## bare Rh(111), surface Rh atom (bonded to H and 9 Rh, and to Si of the adsorbate; 0.1 Å above the adsorbate-free surface's top heavy atom; one of 2 alike) beside reacted SiH2Cl2 (split into Cl2Si (on Rh) and 2 × H (on Rh)), coverage 1.01 per nm²
RPBE ΔSCF on r2SCAN+rVV10 geometries results
remark: its lab check passed, but had no case like this; other products may be lower
Fermi-referenced Rh 3d5/2 XPS binding energy calibrated to a single measured peak: 307.10 eV
ΔBE(Rh 3d5/2) vs. the substrate peak: -0.12 eV